Relaxed structures from a DFT study of interstitial Au in GaN (P63mc)

They can include metastable forms, forms that only their symmetry keeps from distorting, and reference structures, such as a clean host or a free molecule. Many lattices were held, and may come from another functional. Learned potentials proposed many of the starting structures, and made any amorphous part.

A supercell with the defect (1 Au, 78 Ga and 78 N atoms, charge +2, net moment 1 μB), relaxed in HSE06:
157
Lattice="11.1438 -2.7574 5.1846 -1.592 -8.2721 10.3692 6.3679 -5.5148 -10.3692" pbc="T T T"
N 7.954 -6.447 -8.384
Ga 6.354 -7.353 -7.757
N 6.364 -7.354 -5.81
N 9.551 -7.354 -5.824
N 12.735 -7.345 -5.828
N 4.774 -4.587 -5.822
Ga 6.364 -9.192 -5.179
Ga 9.552 -9.188 -5.186
Ga 4.778 -6.437 -5.18
Ga 7.962 -6.436 -5.188
Ga 11.141 -6.436 -5.189
N 6.362 -9.19 -3.227
N 9.554 -9.191 -3.234
N 12.753 -9.179 -3.234
N 15.916 -9.192 -3.222
N 4.772 -6.419 -3.225
N 7.963 -6.437 -3.241
N 11.141 -6.436 -3.236
N 3.107 -3.758 -3.219
N 6.365 -3.66 -3.234
Ga 4.779 -10.113 -2.589
Ga 7.956 -10.097 -2.609
Ga 11.166 -10.07 -2.594
Ga 14.328 -10.114 -2.587
Ga 9.548 -7.356 -2.599
Ga 12.721 -7.36 -2.602
Ga 15.919 -7.364 -2.597
Ga 6.372 -7.346 -2.616
Ga 4.77 -4.583 -2.587
Ga 7.961 -4.614 -2.603
Ga 2.729 -2.099 -2.346
N 7.968 -10.118 -0.66
N 6.379 -7.343 -0.671
N 11.102 -4.611 -0.651
N 6.383 -12.879 -0.639
N 4.782 -10.111 -0.612
N 11.146 -10.117 -0.64
N 14.331 -10.11 -0.632
N 9.545 -7.363 -0.647
N 12.705 -7.377 -0.646
N 3.188 -7.345 -0.614
N 4.774 -4.572 -0.644
N 7.946 -4.603 -0.649
N 3.155 -1.856 -0.556
N 9.548 -12.812 -0.535
Ga 6.403 -9.171 -0.054
Ga 4.811 -6.414 -0.051
Ga 4.775 -11.98 -0.044
Ga 7.941 -11.928 0.043
Ga 11.169 -11.936 0.048
Ga 14.332 -11.948 0.008
Ga 3.199 -9.181 -0.013
Ga 9.556 -9.197 -0.01
Ga 12.73 -9.214 -0.003
Ga 14.293 -6.51 -0.03
Ga 7.966 -6.435 -0.008
Ga 11.121 -6.446 -0.003
Ga 6.375 -3.698 0.042
Ga 9.52 -3.675 -0.009
Ga 3.183 -3.722 0.058
Ga 1.553 -0.899 0.062
N 9.546 -14.713 1.943
N 4.787 -12.018 1.902
N 6.439 -9.165 1.89
N 9.564 -9.197 1.943
N 1.544 -6.388 1.904
N 4.835 -6.383 1.892
N 7.961 -6.43 1.946
N 9.499 -3.67 1.943
N 11.152 -11.965 1.99
N 7.946 -11.945 1.983
N 14.335 -11.95 1.97
N 12.725 -9.24 1.953
N 11.117 -6.445 1.954
N 3.177 -3.692 1.983
N 6.365 -3.669 1.977
N 3.218 -9.169 2.067
Ga 4.964 -10.216 2.412
Ga 3.19 -7.136 2.416
Ga 6.379 -12.893 2.617
Ga 9.545 -12.881 2.589
Ga 12.749 -12.86 2.622
Ga 7.996 -10.109 2.598
Ga 11.129 -10.134 2.592
Ga 14.336 -10.116 2.594
Ga 9.53 -7.367 2.593
Ga 12.655 -7.442 2.594
Ga 6.382 -7.345 2.576
Ga 1.563 -4.567 2.611
Ga 4.791 -4.568 2.612
Ga 7.934 -4.601 2.606
Ga 11.018 -4.614 2.605
Ga 3.19 -1.843 2.598
Ga 6.369 -1.827 2.588
Ga 3.407 -9.063 4.103
N 4.916 -10.15 4.379
N 3.222 -7.212 4.381
N 14.326 -15.64 4.539
N 9.544 -12.873 4.543
N 7.985 -10.108 4.545
N 11.136 -10.111 4.537
N 6.368 -7.353 4.534
N 9.547 -7.353 4.546
N 12.724 -7.342 4.54
N 6.359 -12.866 4.558
N 12.749 -12.857 4.593
N 1.586 -4.6 4.557
N 4.787 -4.574 4.552
N 7.957 -4.599 4.554
N 11.134 -4.597 4.555
Ga 12.707 -9.181 5.147
Ga 12.737 -14.722 5.162
Ga 4.773 -11.931 5.175
Ga 7.958 -11.947 5.18
Ga 11.121 -11.943 5.163
Ga 6.41 -9.184 5.176
Ga 9.56 -9.185 5.19
Ga 1.609 -6.444 5.175
Ga 4.804 -6.402 5.179
Ga 7.961 -6.433 5.191
Ga 11.128 -6.433 5.198
Ga 6.376 -3.663 5.185
Ga 9.538 -3.682 5.199
Au 2.506 -9.579 6.192
N 12.736 -14.728 7.12
N 7.95 -11.944 7.136
N 11.115 -11.937 7.121
N 6.432 -9.188 7.129
N 9.574 -9.183 7.142
N 1.606 -6.444 7.134
N 4.81 -6.384 7.129
N 7.96 -6.433 7.143
N 11.13 -6.421 7.146
N 3.573 -8.967 7.639
Ga 12.655 -12.91 7.655
Ga 9.523 -12.878 7.764
Ga 8.009 -10.11 7.782
Ga 11.144 -10.104 7.774
Ga 0.008 -7.361 7.786
Ga 6.375 -7.349 7.787
Ga 9.546 -7.348 7.785
Ga 4.989 -10.182 7.914
Ga 3.226 -7.134 7.916
N 12.652 -12.913 9.643
N 7.975 -10.107 9.739
N 11.154 -10.116 9.734
N 6.369 -7.353 9.743
N 9.552 -7.354 9.739
N 4.832 -10.138 9.833
Ga 11.053 -11.941 10.341
Ga 3.212 -9.178 10.354
Ga 6.405 -9.175 10.419
Ga 9.56 -9.183 10.379
N 11.029 -11.973 12.338
N 9.565 -9.197 12.336
N 6.382 -9.174 12.36
Ga 7.961 -10.114 12.962
